DFT results

Crystal & Symmetry & Theory & Result & observed \\
\hline
RbMnCl3·2H2O & #2 & r2SCAN+U & distance to the next valence band of its spin 0.12 eV & - \\
In1 Mo2 O8 V1 & #164 & r2SCAN+U & mean Bader charge (In) 0.94 e; mean Bader charge (V) 2.09 e; mean Bader charge (Mo) 2.76 e; mean Bader charge (O) -1.07 e & - \\
Ir3 Mg1 Nb2 & #123 & r2SCAN & states at the Fermi level 0.78 per eV per atom & - \\
chalcopyrite AgGaS2 & #122 & r2SCAN & bulk over shear modulus 3.38; longitudinal sound speed 4.52 km/s; transverse sound speed 2.08 km/s; mean sound speed 2.35 km/s; Debye temperature 251 K; minimum lattice thermal conductivity 0.62 W/(m K) & Debye temperature 255 K (single crystal) \\
C8H8BrNO & #2 & r2SCAN+rVV10 & mean Bader basin volume (C) 10.3 Å³; mean Bader basin volume (H) 5.9 Å³; mean Bader basin volume (O) 15.5 Å³; mean Bader basin volume (N) 13.3 Å³; mean Bader basin volume (Br) 38.1 Å³ & - \\
Br2 Sn1 & #176 & r2SCAN+rVV10 & nearest neighbours (Sn–Br) 2.81 Å & - \\
Au5 Nb1 Zr6 & #65 & r2SCAN & mean Bader basin volume (Zr) 15.1 Å³; mean Bader basin volume (Nb) 21.4 Å³; mean Bader basin volume (Au) 25.4 Å³ & - \\
Ag2 Mg1 Y2 & #127 & r2SCAN & colour CIELAB (L*) 79; colour CIELAB (a*) 2; colour CIELAB (b*) 1; colour CIELAB (C*) 2 & - \\
ordered BaHf0.25Ti0.75O3 & #107 & r2SCAN & electrons per atom (filled shells, Ba 5p) 5.9; band centre from the valence band top (filled shells, Ba 5p) -10.29 eV; electrons per atom (filled shells, Hf 5d) 1.8; band centre from the valence band top (filled shells, Hf 5d) -3.13 eV; electrons per atom (filled shells, Ti 3d) 2.0; band centre from the valence band top (filled shells, Ti 3d) -2.94 eV & - \\
Rh7 Y1 & #225 & r2SCAN & volume 15 Å³/atom & - \\
Co1 Ga6 Sr2 & #12 & r2SCAN & shear modulus 23.0 GPa; Young's modulus 59.0 GPa; Poisson ratio 0.28; density 5.66 g/cm³; hydrostatic bulk modulus 41.7 GPa; universal anisotropy index 3.1 & - \\
P2 Pt1 Ti2 & #194 & r2SCAN & mean Bader basin volume (Ti) 10.4 Å³; mean Bader basin volume (Pt) 19.3 Å³; mean Bader basin volume (P) 19.3 Å³ & - \\